{"compound": "Y5Ge3", "space_group": "P63/mcm", "system": "Li substituting for Ge, 8.33% Li", "method": "OFR2", "DOS near E_F (about ±0.4 eV) [states/eV per atom]": 0.694}
{"compound": "CoMg", "space_group": "Fd-3m", "system": "neutral Co_{Mg}, supercell size: 24 atoms", "method": "TM", "remark": "doubtful: the cells may differ in a second way, such as a distortion that only some of them made, so their differences needn't come from the stated change", "DOS near E_F (about ±0.4 eV) [states/eV per atom]": 0.882, "spin polarization around the Fermi energy [%]": -48.96}
{"compound": "CaO4Pt2", "space_group": "P42/mmc", "system": "Pb_{Pt}, 1/8 substitution", "method": "HSE06", "DOS near E_F (about ±0.4 eV) [states/eV per atom]": 0.422}
{"compound": "ordered Hf0.5Ti0.5S0.5Se1.5", "space_group": "P3m1", "system": "As_{Se} (site 6 of 6), 1/18 substitution", "method": "LDA", "DOS near E_F (about ±0.4 eV) [states/eV per atom]": 0.386}
{"compound": "BBe4", "space_group": "P4/nmm", "method": "HSEsol", "DOS near E_F (about ±0.4 eV) [states/eV per atom]": 0.075}
{"compound": "Au6InMg", "space_group": "P-6m2", "system": "neutral N_{i}, supercell size: 24 atoms", "method": "PBEsol", "DOS near E_F (about ±0.4 eV) [states/eV per atom]": 0.283}
{"compound": "Co2Fe3Ni3Pd4", "space_group": "Pmm2", "system": "neutral Pd_{Co} (next to 2 Co, 4 Fe and 6 Pd), supercell size: 48 atoms", "method": "N12", "DOS near E_F (about ±0.4 eV) [states/eV per atom]": 0.917, "spin polarization around the Fermi energy [%]": -64.13, "cell spin magnetic moment [μB]": 58.95, "highest spin moment of any atom [μB]": 2.937}
{"compound": "B2V3", "space_group": "P4/mbm", "method": "HSE06", "DOS near E_F (about ±0.4 eV) [states/eV per atom]": 0.255}
{"compound": "Pd4Pt6Si5", "space_group": "C2", "system": "Co_{Pt} (site 5 of 6), 1/12 substitution", "method": "r²SCAN+rVV10", "DOS near E_F (about ±0.4 eV) [states/eV per atom]": 0.339}
{"compound": "B2La3N4", "space_group": "Immm", "method": "r2SCAN", "DOS near E_F (about ±0.4 eV) [states/eV per atom]": 0.134}
{"compound": "AlCuGaHf", "space_group": "Pmmm", "system": "Au_{Ga}, 1/8 substitution", "method": "LDA", "DOS near E_F (about ±0.4 eV) [states/eV per atom]": 0.408}
{"compound": "Mg2In5Bi", "space_group": "Pbam", "system": "neutral Mg vacancy, 32-atom cell", "method": "r2SCAN", "DOS near E_F (about ±0.4 eV) [states/eV per atom]": 0.421}
{"compound": "V3Cr2", "space_group": "I4/mmm", "method": "LDA", "DOS near E_F (about ±0.4 eV) [states/eV per atom]": 1.194}
{"compound": "TaMo15", "space_group": "Pm-3m", "system": "Pb substituting for Mo (site 2 of 4), 1 in 30", "method": "PBEsol", "DOS near E_F (about ±0.4 eV) [states/eV per atom]": 0.588}
{"compound": "Lu2Pd6Sc3Y", "space_group": "Immm", "method": "r2SCAN", "DOS near E_F (about ±0.4 eV) [states/eV per atom]": 0.599, "maximum zone-centre vibrational frequency of the computational cell [1/cm]": 220.3, "formation energy referenced to the Fm-3m phases of YScPd2 and LuScPd2 [meV atom⁻¹]": 0.531}
{"compound": "ordered ZrTa0.5Nb0.5Te4", "space_group": "P-3m1", "system": "Bi_{Te} (site 1 of 4), 1/24 substitution", "method": "HSEsol", "DOS near E_F (about ±0.4 eV) [states/eV per atom]": 0.402}
{"compound": "Au3Ga6Sr2", "space_group": "P31m", "system": "neutral Vac_{Au}, supercell size: 33 atoms", "method": "r²SCAN+SOC", "DOS near E_F (about ±0.4 eV) [states/eV per atom]": 0.389}
{"compound": "Co7Rh4Ru3", "space_group": "P3m1", "system": "Cu_{Rh} (site 4 of 4), x_Cu = 25%", "method": "PBEsol", "DOS near E_F (about ±0.4 eV) [states/eV per atom]": 1.118, "spin polarization around the Fermi energy [%]": -13.52, "cell spin magnetic moment [μB]": 10.94, "highest spin moment of any atom [μB]": 1.728}
{"compound": "AuS4V2", "space_group": "Imm2", "method": "PBEsol", "DOS near E_F (about ±0.4 eV) [states/eV per atom]": 0.582}
{"compound": "Mg2Pt9Zr", "space_group": "P4/mmm", "method": "LDA", "DOS near E_F (about ±0.4 eV) [states/eV per atom]": 0.699}
{"compound": "Ga2LaZn5", "space_group": "Immm", "method": "r²SCAN+D3(BJ)-ATM", "DOS near E_F (about ±0.4 eV) [states/eV per atom]": 0.264}
{"compound": "AsO6PbPt", "space_group": "P312", "system": "neutral Li_{i}, supercell size: 27 atoms", "method": "HSE06", "DOS near E_F (about ±0.4 eV) [states/eV per atom]": 0.202}
{"compound": "Pd2Si2Y", "space_group": "I4/mmm", "method": "HSE06", "DOS near E_F (about ±0.4 eV) [states/eV per atom]": 0.379}
{"compound": "InLaNi2", "space_group": "Pmma", "system": "Pb_{In}, 1/8 substitution", "method": "PBEsol", "DOS near E_F (about ±0.4 eV) [states/eV per atom]": 0.660}